{"compound": "(11-20) B2NP surface", "space_group": "R3m", "system": "4.4 Å thick film", "method": "r2SCAN meta-GGA", "mean distance to the nearest neighbour [Å]": 1.651, "distance between the film's outermost nuclei [Å]": 3.717, "shortest distance between two atoms [Å]": 1.450}
{"compound": "(10-10) AgAlSe2 surface", "space_group": "R-3m", "system": "4.3 Å thick film", "method": "r2SCAN meta-GGA", "mean distance to the nearest neighbour [Å]": 2.500, "distance between the film's outermost nuclei [Å]": 3.657, "shortest distance between two atoms [Å]": 2.439}
{"compound": "(11-20) AlRu4Ta2Ti surface", "space_group": "R-3m", "system": "4.3 Å thick film", "method": "r2SCAN meta-GGA", "mean distance to the nearest neighbour [Å]": 2.529, "distance between the film's outermost nuclei [Å]": 2.258, "shortest distance between two atoms [Å]": 2.489}
{"compound": "La2AuCu", "system": "(110) film, about 8 Å thick (on the ordered crystal's own axes), with Ag for the outermost Au", "method": "DFT (PBEsol)", "mean distance to the nearest neighbour [Å]": 2.854, "height between the outermost atoms [Å]": 7.149, "distance from a replaced site to the nearest atom of the rest of the film [Å]": 2.633}
{"compound": "C5Hf3NbV", "system": "film, in (010) orientation,, ~9 Å thick, indexed on the ordered crystal's axes, outermost Nb replaced by Ta", "method": "DFT (PBEsol)", "mean distance to the nearest neighbour [Å]": 2.165, "height between the outermost atoms [Å]": 6.891, "distance from a replaced site to the nearest atom of the rest of the film [Å]": 2.073}
{"compound": "(100) Fe8Pt surface", "space_group": "I4/mmm", "system": "12.8 Å thick film", "method": "DFT (PBEsol)", "mean distance to the nearest neighbour [Å]": 2.416, "distance between the film's outermost nuclei [Å]": 11.39, "shortest distance between two atoms [Å]": 2.355}
{"compound": "(001) AsRhTe surface", "space_group": "P2_13", "system": "12.3 Å thick film", "method": "DFT (PBEsol)", "mean distance to the nearest neighbour [Å]": 2.477, "distance between the film's outermost nuclei [Å]": 10.79, "shortest distance between two atoms [Å]": 2.380}
{"compound": "AgRh2Sn2", "system": "film, in (100) orientation,, ~11 Å thick, indexed on the ordered crystal's axes, outermost Rh replaced by Co", "method": "DFT (PBEsol)", "mean distance to the nearest neighbour [Å]": 2.672, "height between the outermost atoms [Å]": 9.774, "distance from a replaced site to the nearest atom of the rest of the film [Å]": 2.545}
{"compound": "(11-20) KTe surface", "space_group": "P6_3/mmc", "system": "13.9 Å thick film", "method": "HSE06 hybrid DFT", "mean distance to the nearest neighbour [Å]": 3.143, "distance between the film's outermost nuclei [Å]": 11.09, "shortest distance between two atoms [Å]": 2.790}
{"compound": "(100) Ag2S3 surface", "space_group": "Fdd2", "system": "12.0 Å thick film", "method": "r2SCAN meta-GGA", "mean distance to the nearest neighbour [Å]": 2.221, "distance between the film's outermost nuclei [Å]": 11.62, "shortest distance between two atoms [Å]": 2.034}
{"compound": "(100) As2BaPt2 surface", "space_group": "I4/mmm", "system": "8.9 Å thick film", "method": "r2SCAN meta-GGA", "mean distance to the nearest neighbour [Å]": 2.661, "distance between the film's outermost nuclei [Å]": 7.106, "shortest distance between two atoms [Å]": 2.425}
{"compound": "(11-20) C2MgSSc4 surface", "space_group": "P-6m2", "system": "8.4 Å thick film", "method": "r2SCAN meta-GGA", "mean distance to the nearest neighbour [Å]": 2.337, "distance between the film's outermost nuclei [Å]": 7.506, "shortest distance between two atoms [Å]": 2.101}
{"compound": "(001) PPdTi surface", "space_group": "Pnma", "system": "3.6 Å thick film", "method": "DFT (PBEsol)", "mean distance to the nearest neighbour [Å]": 2.395, "distance between the film's outermost nuclei [Å]": 2.288, "shortest distance between two atoms [Å]": 2.376}
{"compound": "(001) LuPb2 surface", "space_group": "I4/mmm", "system": "11.0 Å thick film", "method": "r2SCAN meta-GGA", "mean distance to the nearest neighbour [Å]": 3.260, "distance between the film's outermost nuclei [Å]": 9.751, "shortest distance between two atoms [Å]": 3.259}
{"compound": "(11-20) In2S3 surface", "space_group": "R-3c", "system": "9.9 Å thick film", "method": "HSE06 hybrid DFT", "mean distance to the nearest neighbour [Å]": 2.513, "distance between the film's outermost nuclei [Å]": 9.503, "shortest distance between two atoms [Å]": 2.441}
{"compound": "LiSe2Zr", "system": "film, in (11-20) orientation,, around 11 angstroms thick, outermost selenium swapped out for tellurium", "method": "DFT (PBEsol)", "mean distance to the nearest neighbour [Å]": 2.621, "height between the outermost atoms [Å]": 10.11, "distance from a replaced site to the nearest atom of the rest of the film [Å]": 2.737}